Within optB86b-vdW, IrCoGeSi(001) surface (space group P21, No. 4) (film thickness 14.1 Å) is found to have a D(E) averaged from about 0.2 eV below to about 0.2 eV above E_F of 0.649 states/eV per atom.

3R-NbS2 was studied in RPBE, where its D(E) averaged from about 0.2 eV below to about 0.2 eV above E_F equals 0.869 states/eV per atom and its mean carrier speed at the Fermi energy equals 2.444 10⁵ m/s.

TiSi(100) surface (space group Cmmm, No. 65) (film thickness 7.2 Å) was studied in DFT-PBE, where its D(E) averaged from about 0.2 eV below to about 0.2 eV above E_F equals 0.700 states/eV per atom.

Ti2NP(11-20) surface (space group R-3m, No. 166) (film thickness 6.4 Å) was studied in DFT-PBE, where its D(E) averaged from about 0.2 eV below to about 0.2 eV above E_F equals 0.597 states/eV per atom.

Within DFT-PBEsol, TiIrSi2(100) surface (space group Pmn21, No. 31) (film thickness 7.8 Å) is found to have a D(E) averaged from about 0.2 eV below to about 0.2 eV above E_F of 0.570 states/eV per atom.

Within DFT (r2SCAN), the (100) surface of AgInBi (space group Imm2) (6.4 Å film) is found to have a D(E) averaged from about 0.2 eV below to about 0.2 eV above E_F of 0.328 states/eV per atom.

rock-salt YAs was studied in r2SCAN+rVV10, where its D(E) averaged from about 0.2 eV below to about 0.2 eV above E_F equals 0.079 states/eV per atom.

Cr3Fe2(100) surface (space group C2/m, No. 12) (film thickness 17.1 Å) was studied in DFT (LDA), where its D(E) averaged from about 0.2 eV below to about 0.2 eV above E_F equals 1.335 states/eV per atom, its spin polarisation of the electronic states near the Fermi level equals 5.95 % and its maximum spin magnetic moment on a single atom equals 1.409 μ_B.

Within DFT-PBE, a (010)-oriented film of InSb (t ≈ 9 Å, outermost Sb atoms replaced with As) (remark: doubtful) is found to have a D(E) averaged from about 0.2 eV below to about 0.2 eV above E_F of 0.497 states/eV per atom.

A (001)-oriented film of WMo2Si6 (film thickness ca. 10 Å, Miller indices {100} in the underlying tetragonal lattice, Ti substitution at the outermost Mo positions) was studied in DFT-PBE, where its D(E) averaged from about 0.2 eV below to about 0.2 eV above E_F equals 0.581 states/eV per atom, its spin polarisation of the electronic states near the Fermi level equals 6.46 % and its maximum spin magnetic moment on a single atom equals 0.097 μ_B.

Within DFT (r2SCAN), ZrReSi(10-10) surface (space group P-62m, No. 189) (film thickness 6.0 Å) is found to have a D(E) averaged from about 0.2 eV below to about 0.2 eV above E_F of 0.627 states/eV per atom.

Within DFT-PBEsol, Ti3CN2(10-10) surface (space group P-3m1, No. 164) (film thickness 7.8 Å) is found to have a D(E) averaged from about 0.2 eV below to about 0.2 eV above E_F of 0.403 states/eV per atom.